NiPdZn₅ [P4/mmm, no. 123], Pt substitutional on Ni (Pt(Ni)), 1/4 substitution
functional: DFT-LDA
density of states within about 0.4 eV of the Fermi level: 0.318 states/eV per atom

PdV₂ [Fd3̄m, no. 227]
functional: HSE06 hybrid DFT
remark: doubtful: the average over energy may be far from the value at the Fermi level itself, and can even change the other way
density of states within about 0.4 eV of the Fermi level: 0.662 states/eV per atom

AuNi₄Sc [F4̄3m, no. 216]
functional: DFT-LDA
density of states within about 0.4 eV of the Fermi level: 1.082 states/eV per atom

Ba₉Ca₂Sr [P4/mmm, no. 123], neutral interstitial O (Oᵢ), simulation box of 24 atoms
functional: r2SCAN meta-GGA
density of states within about 0.4 eV of the Fermi level: 1.329 states/eV per atom

Pt3Al [I4/mcm], W substituting for Pt (site 1 of 2), 16.7% W
functional: r2SCAN meta-GGA
density of states within about 0.4 eV of the Fermi level: 0.792 states/eV per atom

InRh₄Sn₆ [I4̄2m, no. 121]
functional: WC
density of states within about 0.4 eV of the Fermi level: 0.382 states/eV per atom

F₈NiPd₂ [C2/m, no. 12]
functional: LDA+SOC
remark: not the ground state
density of states within about 0.4 eV of the Fermi level: 0.533 states/eV per atom
largest spin moment on one atom: 1.520 μB
largest orbital moment on one atom, in size: 0.139 μB

YCuSi [Pmmm]
functional: DFT (PBEsol)
density of states within about 0.4 eV of the Fermi level: 0.485 states/eV per atom

GaHfMgRh [F4̄3m, no. 216], neutral interstitial H (Hᵢ), simulation box of 32 atoms
functional: vdW-DF2
density of states within about 0.4 eV of the Fermi level: 0.435 states/eV per atom

GaOY₃ [Pm3̄m, no. 221]
functional: HSE06 hybrid DFT
density of states within about 0.4 eV of the Fermi level: 0.520 states/eV per atom

La₅Si₂Te [Fmmm, no. 69], neutral missing Te atom (v(Te)), simulation box of 32 atoms
functional: HSE06 hybrid DFT
density of states within about 0.4 eV of the Fermi level: 0.870 states/eV per atom

C₅CrHfTi₃ [R3m, no. 160], neutral missing Hf atom (v(Hf)), simulation box of 40 atoms
functional: rev-vdW-DF2
remark: doubtful: the cells may be in different spin or electronic states, so their differences needn't come from the stated change
density of states within about 0.4 eV of the Fermi level: 0.418 states/eV per atom
spin polarisation near the Fermi level: 21.16 %
net spin moment of the cell: 3.998 μB
largest spin moment on one atom: 1.189 μB